Simulation summary

Crystal, System, Theory, Remark, "Initial-state energy relative to an isolated neutral dangling bond, gas-phase H₂ and a hole at the valence-band maximum of Al₀.₂₅Ga₀.₇₅N [eV]"
(Ga2Al)≡N• dangling bond near the Si₃N₄/polar Al₀.₂₅Ga₀.₇₅N interfaces, "1.0 Å into the Al0.25Ga0.75N from interface 2, the N face, (000-1), of Al0.25Ga0.75N against Si3N4, total charge +1, reaction: N-H + H on an anion → bare N + H2", r2SCAN, one path at one site in one model; the bonds that change differ from those named; the path dips below its start; a lower spin state wasn't relaxed; not checked against measurements, -4.59